WC gives LiCaTiH6 (F-43m) a calculated energy band gap of 0.0 eV.